Task: estimate the optB88-vdW result for Tl5Cl2Br3 [C2/m].
Answer: formation energy -1.2 eV per atom

Task: estimate the BEEF-vdW result for the V-Co-Pd compound V6CoPd [Pm-3, no. 200].
Answer: formation energy -0.1 eV per atom

Q: What does GGA-PBEsol give for NaCaScF6 [P3]?
A: The volume is 11 Å³ per atom.

Q: What does rev-vdW-DF2 give for HfTi2Te6 [P-31m]?
A: The density of states within about 0.2 eV of the Fermi level is 0.481 states/eV per atom.

Q: What does r²SCAN+D3(BJ) give for BaCdAgGe2 (barium cadmium silver germanide) [I-4m2, no. 119]?
A: The formation energy is -0.4 eV per atom.

Task: estimate the HSE06+D3(BJ) result for 1T-niobium diselenide [P-3m1, no. 164] (P = 2 GPa).
Answer: density of states within about 0.2 eV of the Fermi level 0.403 states/eV per atom and mean Fermi velocity 6.728 10⁵ m/s

Task: estimate the LDA result for HfRuIrAl [F-43m].
Answer: bulk modulus 245 GPa

Q: What does SCAN give for zinc aluminum telluride [Fd-3m, no. 227]?
A: The theoretical smallest direct gap is 1.048 eV.

Task: estimate the r²SCAN result for the Nb-Cr compound Nb5Cr [Cmmm, no. 65] (P = 20 GPa) (remark: without LO-TO splitting).
Answer: highest zone-center phonon 279 cm⁻¹

Q: What does r²SCAN+D3(BJ) give for Ge2S3Se [P-3m1]?
A: The hole mass (harmonic mean over directions) is 0.515 m_e.

Task: estimate the PET-OMat-S (machine-learned potential) result for Co4AlIn2Ge (cobalt aluminum indium germanide) [Pmmm, no. 47].
Answer: shear modulus (Hill average) 52.35 GPa, Young's modulus (Hill average) 139.7 GPa, highest zone-centre vibration of the computed cell 274.1 cm⁻¹, energy of mixing from Co4Al3Ge and Co4In3Ge in the Pmmm structure 81.25 meV/atom, Poisson's ratio (Hill average) 0.334 and longitudinal speed of sound in a polycrystal 4.966 km/s

Q: What does GGA-PBEsol give for the Ta-W-Ti compound Ta3W2Ti [P3m1, no. 156]?
A: The volume is 17 Å³ per atom.